{"formula": "a free-standing (011) film of 8 cation layers cut from polar orthorhombic (Pca21) HfO2", "case": "polar axis c, 1×2 cell, with 3 × (F⁻ added on the positive face and O replaced by F on the negative face) per 74 Å² cell", "xc": "PBEsol on r2SCAN+rVV10 geometries", "remark": "not checked against measurements; includes the effect of the field from its faces' net charge; it may have no barrier to the lower form; rough, as the bare film leaves this phase; only metastable", "energy change from the bare film (per pair of charges put on the faces, taking up HF and giving off H2O, negative if favorable) [eV]": -1.917}
{"formula": "Pca2_1 Hf0.5Zr0.5O2 (001) slab in vacuum (6 cation layers)", "case": "polar axis c, Hf and Zr in alternate planes, with 2 HCl taken up on each face per 26 Å² cell, faces named by its polarization as cut", "xc": "r2SCAN+rVV10", "remark": "not checked against measurements; the film left that phase as it relaxed, and what it became depends on the search; rough, as the bare film leaves this phase", "energy change from the bare film (per HCl taken up, negative if favorable) [eV]": -1.732}
{"formula": "a free-standing (011) film of 8 cation layers cut from polar orthorhombic (Pca21) ZrO2", "case": "polar axis c, at -3% biaxial strain, with 1 × (OH⁻ added on the positive face and H⁺ added on the negative face) per 36 Å² cell", "xc": "HSE06 on r2SCAN+rVV10 geometries", "remark": "not checked against measurements; it may have no barrier to the lower form; rough, as the bare film leaves this phase; only metastable", "energy change from the bare film (per pair of charges put on the faces, taking up H2O, negative if favorable) [eV]": -0.331}